Calculated properties

[r2SCAN] CaCuZn2 in R3m: bare conduction-electron plasma energy Ep = 6.55 eV, unscreened plasma energy (minimum over polarisation directions) = 4.21 eV, position of the lowest plasmon resonance = 3.30 eV, transparency bandwidth above the plasmon resonance = 0.00 eV, −ε1/ε2 at 633 nm = 1.3, solar absorptance at zero transmittance = 27 %
[r2SCAN] In3La7 in Immm, No. 71: bare conduction-electron plasma energy Ep = 2.25 eV, unscreened plasma energy (minimum over polarisation directions) = 1.77 eV, position of the lowest plasmon resonance = 10.79 eV, −ε1/ε2 at 633 nm = 0.25, solar absorptance at zero transmittance = 38 %, daylight transmission at 10 nm thickness = 21 %